First-principles data

Task: estimate the r²SCAN result for Se<sub>P</sub> in LaRu<sub>2</sub>P<sub>2</sub> [I4/mmm, tetragonal] (1-in-10 replacement).
Answer: substitution energy 1.12 eV